{"compound": "Ca2ScIn2GaO8", "space_group": "C2/m", "method": "HSE06", "formation energy [eV/atom]": -2.43}
{"compound": "TlBiS4", "space_group": "P4/nbm", "method": "r2SCAN+rVV10", "formation energy [eV/atom]": -0.29}
{"compound": "PdSeS", "space_group": "P2_12_12_1", "method": "vdW-DF3-opt2", "density [g/cm³]": 5.95, "energy above competing phases [meV/atom]": 35}
{"compound": "ordered spinel lithium ferrite", "method": "Meep, on r2SCAN with the gap of HSE06", "wire-grid extinction ratio at 193 nm [dB]": 25.9, "wire-grid transmittance at 193 nm [%]": 28}